Relaxed structures from a DFT study of a C vacancy near the interface of SiO2 on the polar faces of 4H-SiC (model 3)

They can include metastable forms and reference structures, such as a clean host or a free molecule. Learned potentials proposed many of the starting structures, and made any amorphous part.

A periodic cell (C181H16O124Si238, charge -2), relaxed in HSE06:
559
Lattice="10.6704 11.089 0 -11.524 11.089 0 -0.2774 0.1456 26.3739" pbc="T T T"
C 4.1 4.486 0.632
C 3.28 7.466 0.602
C -5.611 9.733 0.621
C 3.695 15.59 0.609
C 2.839 18.58 0.583
C -0.997 3.03 0.747
C 5.517 9.622 0.696
C 7.596 11.866 0.688
C -6.603 12.637 0.729
C 4.607 12.617 0.714
C 6.702 14.87 0.678
C 0.011 0.051 0.762
C 1.906 2.192 0.779
C 1.138 5.224 0.768
C -1.82 6.019 0.802
C 6.307 6.674 0.791
C -4.786 6.757 0.754
C 0.35 8.175 0.818
C 8.508 8.948 0.835
C -2.573 9.089 0.766
C 2.451 10.405 0.836
C -0.3 11.128 0.776
C 1.545 13.273 0.761
C -1.441 14.011 0.773
C -4.414 14.786 0.753
C 0.71 16.282 0.76
C -2.243 17.005 0.821
C -0.11 19.242 0.808
C -8.72 10.412 0.854
Si -3.735 10.738 1.032
Si 3.289 13.849 1.247
Si -2.264 4.286 1.324
Si 2.855 5.733 1.282
Si -3.079 7.318 1.337
Si 5.013 7.917 1.32
Si -6.06 8.037 1.266
Si -6.92 10.887 1.266
Si 4.203 10.88 1.29
Si 9.331 12.361 1.286
Si 6.309 13.128 1.316
Si -7.858 13.844 1.266
Si -5.683 16.024 1.339
Si 5.422 16.114 1.292
Si 2.429 16.835 1.261
Si 0.696 3.507 1.358
Si -0.116 6.475 1.381
Si 2.039 8.661 1.379
Si -0.864 9.464 1.407
Si 7.178 10.165 1.38
Si -1.766 12.205 1.355
Si -4.86 12.977 1.383
Si 0.266 14.543 1.35
Si -2.7 15.264 1.358
Si -0.547 17.519 1.38
Si -3.5 18.257 1.371
Si 1.592 19.745 1.373
Si -1.303 20.523 1.419
Si -9.921 11.633 1.637
Si 1.238 11.63 1.634
C 0.732 3.51 3.249
C -2.251 4.26 3.22
C 2.876 5.735 3.195
C -3.083 7.254 3.227
C 5.007 7.941 3.215
C -6.082 7.978 3.178
C -3.904 10.234 3.192
C -6.933 10.901 3.202
C 4.178 10.893 3.207
C 9.295 12.374 3.21
C 6.301 13.123 3.204
C -7.822 13.861 3.194
C 3.302 13.862 3.174
C 0.324 14.592 3.246
C -2.675 15.318 3.25
C -5.679 16.071 3.227
C 5.433 16.093 3.186
C 2.461 16.833 3.176
C -0.103 6.474 3.265
C 2.047 8.675 3.27
C -0.915 9.448 3.294
C 7.167 10.161 3.251
C -1.761 12.384 3.287
C -4.827 13.134 3.28
C -0.529 17.545 3.265
C -3.512 18.297 3.252
C 1.609 19.759 3.265
C -1.352 20.515 3.296
C -9.92 11.637 3.428
C 1.204 11.643 3.429
Si 2.447 4.008 3.842
Si -3.525 5.518 3.823
Si 4.577 6.216 3.845
Si -6.506 6.253 3.807
Si -4.358 8.523 3.785
Si -7.349 9.189 3.847
Si -5.202 11.384 3.835
Si 5.878 11.395 3.848
Si 8.01 13.618 3.835
Si -6.101 14.348 3.85
Si 5.012 14.368 3.812
Si 2.033 15.104 3.824
Si 0.305 1.801 3.912
Si -0.542 4.755 3.864
Si 1.605 6.956 3.874
Si -1.378 7.727 3.872
Si 6.721 8.429 3.856
Si 3.744 9.175 3.866
Si 0.766 9.899 3.947
Si -2.237 10.671 3.87
Si 8.878 10.657 3.876
Si -8.178 12.139 3.888
Si 2.926 12.147 3.891
Si -0.106 12.892 3.933
Si -3.091 13.587 3.859
Si -0.964 15.818 3.87
Si -3.955 16.553 3.853
Si 1.183 18.039 3.867
Si -1.801 18.782 3.885
Si 0.34 20.977 3.946
C 2.453 4.01 5.747
C -3.521 5.493 5.726
C 4.582 6.225 5.743
C -4.376 8.45 5.719
C 5.878 11.391 5.744
C 8.009 13.613 5.736
C 5.019 14.359 5.716
C 2.04 15.101 5.734
C 4.161 17.323 5.716
C 0.316 1.796 5.793
C -0.529 4.751 5.76
C 1.61 6.961 5.77
C -1.377 7.709 5.77
C 6.72 8.432 5.751
C -7.362 9.183 5.752
C 3.743 9.182 5.764
C 0.767 9.911 5.827
C -2.221 10.654 5.783
C 8.868 10.654 5.77
C -5.23 11.389 5.753
C -8.2 12.141 5.781
C 2.913 12.144 5.78
C -0.088 12.887 5.814
C -3.09 13.605 5.762
C -6.097 14.358 5.752
C -0.951 15.831 5.768
C -3.951 16.566 5.751
C 1.183 18.046 5.764
C -1.806 18.787 5.778
C 0.331 20.995 5.823
Si -2.239 4.26 6.348
Si -5.231 5.002 6.333
Si -3.096 7.224 6.346
Si -6.074 7.954 6.348
Si 6.297 13.123 6.342
Si 0.751 3.524 6.385
Si 2.882 5.729 6.378
Si -0.1 6.479 6.383
Si 5.012 7.942 6.374
Si 2.041 8.679 6.409
Si -0.954 9.428 6.41
Si -3.94 10.16 6.357
Si 7.157 10.154 6.369
Si -6.923 10.901 6.378
Si 4.176 10.902 6.383
Si -9.913 11.648 6.401
Si 1.192 11.65 6.409
Si -1.805 12.376 6.384
Si 9.284 12.382 6.38
Si -4.808 13.112 6.35
Si -7.79 13.869 6.376
Si 3.319 13.875 6.363
Si 0.338 14.61 6.39
Si -2.662 15.331 6.363
Si -5.665 16.077 6.36
Si 2.467 16.822 6.363
Si -0.521 17.556 6.386
Si -3.517 18.29 6.37
Si 1.618 19.765 6.402
Si -1.38 20.508 6.41
C -2.227 4.257 8.234
C -3.083 7.213 8.241
C -6.085 7.942 8.249
C -4.805 13.112 8.241
C 6.294 13.114 8.229
C 3.309 13.869 8.249
C -2.651 15.343 8.248
C -5.662 16.081 8.248
C 5.436 16.084 8.227
C 0.759 3.52 8.277
C 2.882 5.73 8.272
C -0.089 6.483 8.278
C 5.011 7.938 8.265
C -9.062 8.68 8.296
C 2.039 8.68 8.303
C -0.947 9.425 8.307
C -3.939 10.146 8.258
C 7.157 10.145 8.259
C -6.937 10.896 8.267
C 4.166 10.897 8.268
C -9.921 11.648 8.3
C 1.185 11.648 8.307
C -1.803 12.375 8.267
C 9.287 12.375 8.258
C -7.796 13.866 8.26
C 0.34 14.611 8.282
C 2.459 16.821 8.261
C -0.515 17.57 8.28
C -3.51 18.296 8.256
C -1.379 20.513 8.304
Si -3.942 3.762 8.823
Si -4.368 14.844 8.834
Si -0.109 0.063 8.925
Si 2.038 2.287 8.917
Si -0.953 3.01 8.867
Si 4.151 4.492 8.888
Si 1.179 5.246 8.909
Si -1.799 5.99 8.868
Si -4.787 6.723 8.851
Si 6.309 6.716 8.868
Si 3.307 7.443 8.922
Si 0.331 8.203 8.942
Si -2.653 8.924 8.91
Si -5.65 9.664 8.874
Si 5.446 9.662 8.882
Si -8.639 10.407 8.91
Si 2.461 10.406 8.917
Si -0.532 11.152 8.929
Si -3.514 11.875 8.857
Si 7.581 11.876 8.855
Si -6.521 12.629 8.869
Si 4.577 12.632 8.865
Si 1.617 13.378 8.916
Si -1.374 14.096 8.873
Si 3.728 15.586 8.877
Si 0.758 16.335 8.908
Si -2.222 17.072 8.878
Si 2.885 18.535 8.909
Si -0.095 19.289 8.94
Si -3.08 20.008 8.916
C -0.95 2.996 10.747
C -3.936 3.759 10.688
C -4.779 6.72 10.733
C -3.52 11.862 10.732
C 7.575 11.861 10.728
C -4.362 14.847 10.699
C -5.206 17.808 10.746
C -0.116 0.07 10.837
C 4.143 4.493 10.782
C 1.175 5.247 10.81
C -1.778 5.989 10.756
C 3.299 7.436 10.833
C -2.64 8.909 10.828
C -5.655 9.654 10.763
C 5.443 9.653 10.768
C -8.644 10.41 10.807
C 2.458 10.41 10.813
C -0.539 11.159 10.842
C -6.532 12.627 10.755
C 4.567 12.628 10.751
C -9.481 13.382 10.826
C 1.621 13.383 10.828
C -1.373 14.086 10.754
C 3.718 15.583 10.773
C 0.75 16.337 10.81
C -2.204 17.077 10.764
C 2.873 18.527 10.824
C -3.068 19.997 10.831
C 0.339 8.215 10.865
C -0.09 19.303 10.862
Si -2.218 4.253 11.293
Si -5.223 4.992 11.287
Si -4.803 13.113 11.272
Si 6.294 13.115 11.269
Si -2.643 15.34 11.301
Si -5.65 16.077 11.297
Si 0.737 3.521 11.402
Si -3.074 7.164 11.421
Si -6.073 7.924 11.375
Si 5.023 7.922 11.384
Si -3.943 10.142 11.374
Si 7.154 10.142 11.377
Si -6.927 10.894 11.381
Si 4.173 10.896 11.386
Si -9.919 11.652 11.429
Si 1.181 11.654 11.433
Si -1.857 12.386 11.42
Si 9.238 12.387 11.416
Si 0.313 14.611 11.405
Si -3.5 18.251 11.429
Si 2.87 5.706 11.471
Si -0.087 6.484 11.455
Si -9.046 8.702 11.482
Si 2.05 8.701 11.489
Si -0.948 9.443 11.507
Si -7.764 13.871 11.463
Si 3.335 13.874 11.461
Si 2.445 16.798 11.464
Si -0.513 17.572 11.457
Si -1.375 20.531 11.505
C -2.189 4.263 13.115
C -5.24 4.995 13.103
C -4.809 13.09 13.083
C 6.289 13.092 13.079
C -2.616 15.35 13.124
C -5.669 16.082 13.112
C -6.068 7.886 13.249
C 0.707 3.526 13.283
C -3.069 7.112 13.347
C 5.029 7.886 13.258
C -3.957 10.114 13.25
C 7.141 10.115 13.253
C -6.907 10.888 13.267
C 4.194 10.89 13.272
C -9.918 11.686 13.312
C 1.181 11.687 13.317
C -1.914 12.398 13.349
C 9.181 12.398 13.343
C 0.282 14.617 13.287
C 2.863 5.683 13.433
C -0.062 6.496 13.377
C -9.014 8.73 13.42
C 2.083 8.731 13.427
C -7.729 13.877 13.445
C 3.371 13.878 13.444
C 2.437 16.773 13.425
C -0.488 17.584 13.379
C -3.496 18.2 13.354
C -0.943 9.468 13.47
C -1.369 20.556 13.465
Si 0.238 1.803 13.826
Si -2.816 2.665 13.839
Si -4.356 8.355 13.823
Si 6.742 8.356 13.829
Si -5.2 11.426 13.758
Si 5.902 11.43 13.762
Si -0.188 12.894 13.832
Si -3.243 13.751 13.844
Si 4.205 17.234 13.842
Si -0.585 4.769 13.874
Si -3.561 5.272 13.857
Si 4.633 6.143 13.853
Si -7.239 9.165 13.95
Si -8.164 12.117 13.908
Si 2.935 12.12 13.912
Si -5.875 14.396 13.874
Si 5.224 14.399 13.869
Si -1.013 15.857 13.883
Si -3.988 16.358 13.865
Si 2.387 3.919 14.03
Si 1.649 7.005 14.031
Si -1.385 7.691 14
Si 3.859 9.167 13.955
Si -2.321 10.668 13.985
Si 8.779 10.667 13.982
Si 1.963 15.011 14.029
Si 1.224 18.094 14.026
Si -1.809 18.78 14.002
Si -10.291 10.001 14.053
Si 0.806 10.003 14.059
C -3.933 3.74 15.081
C -4.362 14.825 15.088
O 0.089 1.871 15.438
O -4.385 8.245 15.448
O -5.078 11.641 15.375
O 6.038 11.653 15.379
O -0.333 12.964 15.444
O -0.893 4.836 15.505
O 4.857 5.937 15.464
H -1.407 7.659 15.483
O 6.712 8.249 15.454
O -8.108 11.93 15.531
O 2.996 11.929 15.536
O -1.324 15.925 15.515
O 4.422 17.025 15.452
H -1.828 18.754 15.485
O -6.861 9.135 15.581
O 4.236 9.141 15.587
O -2.642 10.678 15.619
O 8.465 10.671 15.618
O 2.045 3.639 15.662
O 1.768 7.206 15.671
O -10.094 10.253 15.699
O 1.006 10.255 15.705
O 1.626 14.731 15.662
O 1.342 18.297 15.664
H -3.93 3.734 16.165
H -4.358 14.817 16.172
Si -3.991 11.097 16.436
Si 7.12 11.093 16.438
Si 1.009 2.651 16.502
Si -5.539 8.731 16.471
Si 5.558 8.735 16.476
Si 0.591 13.745 16.506
Si -9.137 11.26 16.581
Si 1.966 11.26 16.587
Si 4.28 17.124 17.046
Si -0.586 4.883 17.089
Si 4.715 6.037 17.059
Si -1.013 15.974 17.099
Si 1.863 6.755 17.221
Si 1.432 17.853 17.216
O -4.793 9.936 17.256
O 6.306 9.941 17.258
O -9.826 12.542 17.32
O 1.281 12.546 17.323
O -3.625 12.283 17.446
O -0.004 3.428 17.493
O 0.595 5.862 17.485
O 3.181 5.878 17.474
O -5.87 7.513 17.48
O 5.225 7.521 17.489
O 7.508 12.26 17.463
O -0.416 14.524 17.5
O 0.16 16.965 17.482
O 2.747 16.973 17.472
O -8.4 10.527 17.8
O 2.698 10.523 17.809
O -6.022 15.932 17.783
O 5.059 15.913 17.754
O -1.769 5.492 18.015
O -2.191 16.569 18.043
O 1.823 7.832 18.425
O 1.39 18.935 18.413
Si -3.921 12.735 18.949
Si 7.187 12.735 18.951
O 6.603 14.238 18.963
O -4.48 14.251 18.989
Si -5.796 15.167 19.188
Si 5.287 15.155 19.16
Si -1.47 6.243 19.45
O -0.579 7.615 19.446
Si -8.52 10.513 19.415
Si 2.582 10.506 19.424
O -1.014 18.715 19.436
Si -1.897 17.339 19.47
O -7.052 14.239 19.611
O 4.036 14.223 19.592
Si 0.919 8.186 19.737
O -5.008 11.762 19.659
O 6.115 11.752 19.675
Si 0.485 19.29 19.724
O -9.941 9.812 19.835
O -2.52 12.645 19.75
O 8.573 12.686 19.784
O -7.269 9.592 19.888
O 3.847 9.601 19.904
O 1.17 9.796 19.851
O -2.922 6.648 20.005
O -8.463 12.01 20.046
O -3.347 17.752 20.028
O 2.632 12.002 20.056
O -0.681 5.127 20.336
O -5.124 5.187 20.283
O -5.541 16.288 20.317
O -1.115 16.248 20.386
O -5.226 7.826 20.486
O 5.886 7.843 20.533
Si -7.676 13.248 20.746
Si 3.413 13.251 20.742
Si -4.336 6.51 20.766
Si -4.751 17.608 20.804
Si -6.318 8.907 21.008
Si 4.785 8.921 21.036
O 1.377 7.585 21.178
O 0.937 18.69 21.164
Si -5.242 11.669 21.277
Si 5.854 11.683 21.285
Si -2.441 12.694 21.363
Si 8.634 12.745 21.394
O -6.501 12.604 21.648
O 4.595 12.616 21.647
O -5.493 10.128 21.683
O 5.593 10.151 21.731
O -8.601 14.125 21.73
O 2.496 14.132 21.725
O -1.615 3.133 21.838
Si -0.722 4.471 21.814
O -2.022 14.176 21.793
Si -1.162 15.526 21.834
O -1.401 11.618 21.946
O -3.921 12.325 21.927
O -7.287 8.111 22.009
O 3.813 8.132 22.041
O 9.658 11.667 22.006
O 7.165 12.339 21.966
O 2.838 5.679 22.088
O 2.379 16.771 22.08
O -4.025 6.285 22.335
Si 2.492 7.248 22.309
Si 2.049 18.345 22.297
O 0.721 4.165 22.438
O 0.286 15.23 22.448
O -4.433 17.396 22.376
Si 2.325 4.239 22.624
Si 1.886 15.329 22.622
O -1.472 5.544 22.732
O -1.93 16.534 22.808
O -2.185 9.471 23.233
O 8.782 9.562 23.301
Si -2.874 5.922 23.402
Si -1.577 10.965 23.42
Si 9.485 11.012 23.47
Si -3.314 16.98 23.464
O 1.587 18.656 23.847
O 2.052 7.545 23.871
O -11.242 11.05 24.134
O -0.127 11.089 24.132
O 2.735 4.156 24.198
O 2.305 15.245 24.193
O -2.542 7.181 24.308
O -2.63 11.761 24.304
O -2.894 18.276 24.317
O -3.291 4.779 24.431
Si -2.972 8.708 24.436
O -5.397 11.159 24.441
O 6.467 8.585 24.545
O 8.554 11.874 24.456
O -3.813 15.893 24.511
Si -3.451 19.758 24.453
O -4.571 8.755 24.564
O -7.123 9.042 24.622
O 4.86 15.228 24.613
O 3.985 9.047 24.702
O 5.947 11.055 24.686
O 6.642 13.462 24.698
O -6.246 15.084 24.68
O 4.105 6.341 24.777
O 3.632 17.468 24.755
O -4.287 13.386 24.908
Si 3.938 4.757 25.14
Si -7.93 7.714 25.052
Si 3.198 7.67 25.074
Si 3.49 15.897 25.117
Si 5.394 9.628 25.222
Si -5.762 9.741 25.162
Si -4.034 11.806 25.175
Si 7.137 12.042 25.215
Si 6.327 14.936 25.203
Si -4.763 14.839 25.292
Si -10.717 11.489 25.591
Si 0.414 11.493 25.593
O 1.333 1.973 25.746
O 0.962 13.067 25.734
O -2.319 9.277 25.779
O 8.557 9.358 25.82
O -9.377 10.555 25.81
O 1.782 10.571 25.802
H -1.227 3.199 26.024
H 0.81 5.362 26.044
H -5.031 6.909 26.033
H 4.332 12.745 25.991
H -6.807 12.767 26.009
H -1.71 14.173 26.049
H 0.371 16.427 26.037
H -2.053 6.18 26.087
H 6.05 6.815 26.071
H 0.058 8.338 26.097
H -2.494 17.166 26.106
H -0.386 19.403 26.085
